Calculations on Ag2HgGeTeS3 (Cm) with r2SCAN+rVV10 yield a shear modulus of 15 GPa and a tensile modulus of 40 GPa.